MoCr4 (I4/m, tetragonal), (110)-oriented surface, 9.1 Å film by BEEF-vdW (remark: doubtful: it includes the strain energy of another functional's geometry) -> surface energy γ 3.48 J/m²
CaPuO4 (R-3m, rhombohedral), (11-20)-oriented surface, 3.8 Å film by PBEsol+U -> magnetic moment per atom 0.33 μB per atom
CrMoCN (P-3m1, trigonal) by SG4 -> density of states N(E) averaged over approximately EF ± 0.2 eV 0.400 states/eV per atom
Hf2Co2Au (P4/mbm, tetragonal), (100)-oriented surface, 3.5 Å film by LDA (remark: doubtful: it includes the strain energy of another functional's geometry) -> surface energy γ 2.60 J/m²
Cs2CO3 (P21/c) by HSE06 -> calculated widest gap in the density of states around EF 5.048 eV, calculated gap between the highest occupied and lowest unoccupied levels 5.048 eV
zincblende MgSe, Rh_Mg center, 1 in 27 by optPBE-vdW -> total spin magnetic moment of the cell 3 μB, max. atomic spin moment ms 1.647 μB
HfTa6Mo2 (C2/m, monoclinic), (100)-oriented surface, 9.8 Å film by PBEsol -> work function Φ 4.05 eV
Rh2Ni (Pmmn) by r2SCAN -> mean atomic volume 12.9 A^3/atom
Ti8Co3Ni (C2/m, monoclinic) by r2SCAN -> density of states N(E) averaged over approximately EF ± 0.4 eV 0.835 states/eV per atom, DOS spin polarization near EF 4.51 %, max. atomic spin moment ms 1.260 μB, Ti2Co–Ti2Ni mixing energy (I4/mmm endmembers as reference) 5.470 meV atom⁻¹
Li2WO4-IV (C2/c), (100) surface, 9.8 Å film by TASK -> electron affinity (EA) 1.27 eV
Sr4Pb4SiGe3 (Pm, monoclinic) by HSE06 (remark: doubtful: it includes the strain energy of another functional's geometry) -> SrPbSi–SrPbGe mixing energy (Pnma endmembers as reference) 0.197 meV atom⁻¹
Cs2HgBr (Cmcm, orthorhombic), (001)-oriented surface, 5.2 Å film by r2SCAN+SOC (remark: doubtful: it includes the strain energy of another functional's geometry) -> surface energy γ 0.17 J/m²
HfNb3Ag4Ge8 (I4mm) by PET-OMat-S (machine-learned potential) -> ΔEf -0.16 eV atom⁻¹
Y2NiIn, (110)-oriented film, about 7 Å thick (on the ordered crystal's own axes), with Mg for the outermost In by HSE06 -> calculated energy band gap 0.00 eV
TiMoTe4 (P-3m1, trigonal), Bi_Te center (site 1 of 4), 1 in 24 by HSE06 -> density of states N(E) averaged over approximately EF ± 0.4 eV 0.213 states/eV per atom
BSe (Fmm2, orthorhombic), 2D sheet, 3 layers by HSE06+D3 -> cleaving energy 0.22 J/m²
AgInSn2 (P4/mmm) by r2SCAN+SOC -> density of states N(E) averaged over approximately EF ± 0.4 eV 0.391 states/eV per atom
BaSrPBr (R3m, rhombohedral), neutral Vac_P center, 28-atom cell, from the pure elements by MS0 (remark: doubtful: it includes the strain energy of another functional's geometry) -> energy of formation 3.76 eV
HgZn5Se3Te3 (Cm, monoclinic), Cl_Te center (site 2 of 3), 1 in 9 by r2SCAN -> lattice parameter along the a axis 15.65 Å, length of lattice vector b 4.206 Å, unit cell dimension c 10.09 Å, average distance from the dopant site to its 4 nearest neighbors 2.743 Å, volume change per atom 0.371 %
Sc2Ru3In (Cmmm, orthorhombic) by r2SCAN+D3(BJ)-ATM -> mean atomic volume 16.2 A^3/atom
Chevrel-phase Mo3Te4 by HSE12s -> calculated widest gap in the density of states around EF 1.094 eV [measured: band gap = 0 eV (hR15, a metal, no gap)]
CsScMnBr6 (P312, trigonal), (11-20)-oriented surface, 3.4 Å film by HISS -> max. atomic spin moment ms 4.567 μB
Nb5Mo (P4/mmm), Mn substituting for Nb (site 1 of 3), 1 in 20 by HSE06 -> density of states N(E) averaged over approximately EF ± 0.4 eV 0.928 states/eV per atom
La2RhSe (R-3m, rhombohedral) by PET-OMat-S (machine-learned potential) -> ΔEf -1.30 eV atom⁻¹
PdAuAg4 (C2/m), (100) surface, 4.3 Å film by r2SCAN -> calculated energy band gap 0.00 eV
TiMoSi4 (C2/m, monoclinic), (001)-oriented surface, 21.2 Å film by r2SCAN+SOC -> density of states N(E) averaged over approximately EF ± 0.2 eV 0.469 states/eV per atom
Y2RuAgC (P4/mmm, tetragonal) by r2SCAN+SOC -> density of states N(E) averaged over approximately EF ± 0.4 eV 0.437 states/eV per atom
Co7Ni5 (Pmm2), neutral Co vacancy (site 5 of 5), 36-atom cell by AM05 -> density of states N(E) averaged over approximately EF ± 0.4 eV 1.225 states/eV per atom, DOS spin polarization near EF -63.67 %, total spin magnetic moment of the cell 42.79 μB, max. atomic spin moment ms 1.684 μB
TiNb2 (I4/mmm), (100) surface, 11.4 Å film by MACE-MPA-0 (machine-learned potential) -> surface energy γ 1.94 J/m²
Mo3ReS6Te2 (Pmm2, orthorhombic) by SG4 -> density of states N(E) averaged over approximately EF ± 0.4 eV 0.266 states/eV per atom
Ti5In4Al (P4/mmm) by SevenNet-l3i5 (machine-learned potential) -> c44 44.59 GPa, VRH Poisson's ratio 0.362, longitudinal acoustic velocity (polycrystalline average) 4.745 km s⁻¹, polycrystalline shear wave velocity 2.207 km s⁻¹, Debye characteristic temperature from elastic data 280.2 K
MnCoZn2 (P4mm), Li substituting for Zn (next to 4 Co and 8 Zn), 1 in 16 by PBEsol+DMFT -> largest long-lived d-shell local moment in the paramagnetic state 2.985 μB, largest instantaneous d-shell moment m_inst 3.287 μB